DFT results

Formula  System  Method  Remark  Result
α-cristobalite SiO2(101) with 4.9 single silanols per nm²  band of the Si-O stretch of OH bonded to La and Si (mixed with the motion of the slab's own bonds; the higher in wavenumber of 2 such; one mode per cell) at the reacting site after the step La-O-H* + HfCl4 → La-O-HfCl3* + HCl (earlier: LaCp3 binds at O-H and loses Cp as CpH, then H2O replaces the grafted group's Cp with OH, releasing CpH (twice)), 1.6 nm² cell  rev-vdW-DF2  not checked against measurements; the product may have lower forms  integrated IR absorption intensity per cell, polarised along the surface normal 78 km/mol
extra hydrogen atom in an interstitial position near the (001) Si/SiO2 boundary (atomistic model 2)  1.2 Å into the Si from interface 1, bonded to 2 Si at charge +1, bonded to 1 O at charge -1  r²SCAN  one site in one model; the same calculation in HSE06 missed its lab check  (+1/0) charge transition level above the Si VBM 0.29 eV
a-GaZnO (Ga:Zn = 1:1)  O atom (neighbours Zn at 1.93 Å (which has 4 O), Ga at 1.94 Å (4 O), Ga at 1.96 Å (5 O); 3.5 Å from the defect) at interstitial H (charge -1; as H on metal; nearest metals Ga at 1.5 Å, Zn at 2.1 Å, Ga at 2.7 Å, Zn at 2.9 Å and Ga at 3.1 Å)  LAK ΔSCF on r²SCAN geometries  not checked against measurements; a learned potential made the glass; usually not the lowest form at this charge; without the cell's charged background, about 0.2 eV higher per unit of positive charge  ΔE_B(O 1s) with respect to the pristine-film O average -0.70 eV
first transition state in the aqueous cleavage of the Si-O bond of Si(C2H5)(CH3)2-OSiH3 (a cluster model of a silylated oxide or low-k film) by HF2⁻  3 further explicit waters, etchant at 1 mol/L, associative path; at this point: Si-F forms  B3LYP-D4/C-PCM  -  internuclear distance of the scissile Si–O bond to the leaving group 1.816 Å; imaginary-mode frequency ν_i (magnitude) 103 cm^-1; d(Si–F) of the forming bond 2.209 Å; angle between the forming bond and the leaving-group bond 179 degrees